{"compound": "Pt2Nb3Ta3", "space_group": "Pmm2", "method": "DFT-HSE06", "enthalpy of formation [eV/atom]": -0.51}
{"compound": "SnCuMgLi", "space_group": "F-43m", "method": "DFT-r2SCAN", "enthalpy of formation [eV/atom]": -0.23}
{"compound": "InKH2F4", "space_group": "I422", "method": "PET-MAD-S 1.6 (machine-learned potential)", "enthalpy of formation [eV/atom]": -2.06}
{"compound": "ZnNi2Sc3", "space_group": "P4/mmm", "method": "MACE-MPA-0 (machine-learned potential)", "enthalpy of formation [eV/atom]": -0.46}
{"compound": "ZnAg2Pd2", "space_group": "I4/mmm", "method": "DFT-r2SCAN", "enthalpy of formation [eV/atom]": -0.31}
{"compound": "SrLi2K2P2", "space_group": "R-3m", "method": "PBEsol+D3(BJ)", "remark": "doubtful: it includes the strain energy of another functional's geometry", "enthalpy of formation [eV/atom]": -0.65}
{"compound": "HgZn3SeTe3", "space_group": "P3m1", "method": "PBEsol+D3", "enthalpy of formation [eV/atom]": -0.19}
{"compound": "Cs2TiBr5I", "space_group": "I4mm", "method": "DFT-PBEsol", "enthalpy of formation [eV/atom]": -1.63}